| Compound | Space group | Theory | Result | lab value |
|---|---|---|---|---|
| ordered TaAs0.5P0.5 | R3m | PBEsol | density ρ 11.84 g/cm³; mean nearest-neighbour (NN) spacing 2.530 angstrom; cell length a 3.394 angstrom; c-axis length 19.73 angstrom; avg. NN distance at the Ta site (6 neighbors) 2.559 angstrom | - |
| SO2 | Pmc2_1 | r2SCAN+D3(BJ) | density ρ 2.636 g/cm³; mean nearest-neighbour (NN) spacing 1.518 angstrom; cell length a 4.803 angstrom; b-axis lattice constant 4.548 angstrom; avg. NN distance at the S site (3 neighbors) 1.594 angstrom | SO2 (phase not stated): density = 1.9 g/cm³ |
| TiHf2S3Se3 | R3 | r2SCAN+rVV10 | density ρ 5.979 g/cm³; mean nearest-neighbour (NN) spacing 2.510 angstrom; cell length a 6.278 angstrom; c-axis length 18.01 angstrom; avg. NN distance at the Hf site (6 neighbors) 2.594 angstrom | - |
| BiBaLi | P-6m2 | PBEsol | density ρ 6.044 g/cm³; mean nearest-neighbour (NN) spacing 3.091 angstrom; cell length a 4.847 angstrom; c-axis length 4.771 angstrom; avg. NN distance at the Bi site (3 neighbors) 2.798 angstrom | - |